Computed values

Formula; Symmetry; Case; Functional; Remark; Result
CrAl4; I4/m; alternating spin-up and spin-down (110) planes; vdW-DF-cx; -; "density of states within about 0.4 eV of the Fermi level 0.559 states/eV per atom; largest spin moment on one atom 0.002 μB"
LiMnSbO; Pmma; lattice parameters set to LiMnAsO values; r²SCAN; -; "density of states within about 0.4 eV of the Fermi level 0.160 states/eV per atom; largest spin moment on one atom 3.056 μB"
Pd5In2; Cccm; -; r²SCAN; -; density of states within about 0.4 eV of the Fermi level 0.336 states/eV per atom
Ca4Zn2N2BiSb; I4/mmm; -; GGA-PBEsol; -; density of states within about 0.4 eV of the Fermi level 0.123 states/eV per atom
CuMn2O4; Fd-3m; spins up-up-down-down; GGA-PBEsol; -; "density of states within about 0.4 eV of the Fermi level 0.645 states/eV per atom; largest spin moment on one atom 2.474 μB; energy relative to the parallel start 97.98 meV per Mn atom"
Ti6W5Al; Immm; +1.5% uniaxial deformation along [100]; GGA-PBEsol; -; "density of states within about 0.4 eV of the Fermi level 1.103 states/eV per atom; energy relative to the unstrained cell 1.416 meV/atom; uniaxial stress, positive in tension 2.513 GPa"
Ta3ReS6Se2; Imm2; +1.5% (010) biaxial strain; HISS; -; density of states within about 0.4 eV of the Fermi level 0.279 states/eV per atom
NbCo6Ti5; Cmmm; -; r²SCAN+rVV10; -; "density of states within about 0.4 eV of the Fermi level 0.658 states/eV per atom; spin polarisation near the Fermi level 66.99 %; largest spin moment on one atom 1.440 μB"
Ge5Si5C4; R3m; P = 8 GPa; r²SCAN; -; density of states within about 0.4 eV of the Fermi level 0.173 states/eV per atom
PuTl3; Pm-3m; +4.5% (111) biaxial strain; LDA (VWN); -; "density of states within about 0.4 eV of the Fermi level 1.969 states/eV per atom; largest spin moment on one atom 5.274 μB"
Ti6Nb3FeRu2; Cmmm; -; HSE06; doubtful: a missing or small moment may come from starting with too little spin, or none; density of states within about 0.4 eV of the Fermi level 0.634 states/eV per atom
SrPd4O8; R-3m; -; v2-sregTM; -; density of states within about 0.4 eV of the Fermi level 0.778 states/eV per atom
RuCo2CuRh2Al6; Pmm2; -; HSEsol; -; density of states within about 0.4 eV of the Fermi level 0.245 states/eV per atom
FeRuO4; I41md; lattice parameters set to FeSbO4 values; LDA; -; "density of states within about 0.4 eV of the Fermi level 0.727 states/eV per atom; largest spin moment on one atom 3.142 μB"
TiAl3Cu12; Fmm2; -0.5% uniaxial strain along [100]; GGA-PBEsol; -; "density of states within about 0.4 eV of the Fermi level 0.314 states/eV per atom; energy relative to the unstrained cell 0.260 meV/atom; uniaxial stress, positive in tension -1.195 GPa"
Nb6W5Ni; Immm; -; HISS; -; density of states within about 0.4 eV of the Fermi level 0.559 states/eV per atom
CoFe3N4; Pc; -; r²SCAN; -; density of states within about 0.4 eV of the Fermi level 0.525 states/eV per atom
NbAl2Co; I4/mmm; alternating spin-up and spin-down (001) planes; rMS-RPBEl; -; "density of states within about 0.4 eV of the Fermi level 0.802 states/eV per atom; largest spin moment on one atom 1.702 μB"
Y5ScSb6; C2/m; under biaxial strain of +1.5% in the (001) plane, other dimensions fixed; r²SCAN; -; "density of states within about 0.4 eV of the Fermi level 0.126 states/eV per atom; energy relative to the unstrained cell 5.703 meV/atom; mean in-plane stress, positive in tension 2.071 GPa"
NbMoSe4; P-3m1; +1.5% uniaxial deformation along [11-20]; r²SCAN+D3(BJ); -; "density of states within about 0.4 eV of the Fermi level 0.382 states/eV per atom; energy relative to the unstrained cell 2.168 meV/atom; uniaxial stress, positive in tension 2.168 GPa"
Cd6Se5Te; P-3m1; -; r²SCAN; -; density of states within about 0.4 eV of the Fermi level 0.140 states/eV per atom
VSn4S10; P-3m1; lattice parameters set to VSn4Se10 values; BEEF-vdW; -; "density of states within about 0.4 eV of the Fermi level 0.238 states/eV per atom; spin polarisation near the Fermi level 78.15 %; largest spin moment on one atom 1.594 μB"
Mn9Cd3CN2; P-3m1; -; GGA-PBEsol; -; "density of states within about 0.4 eV of the Fermi level 0.957 states/eV per atom; spin polarisation near the Fermi level -15.48 %; largest spin moment on one atom 1.886 μB"
ZrTaGaC; P-6m2; -; GGA-PBEsol; -; density of states within about 0.4 eV of the Fermi level 0.384 states/eV per atom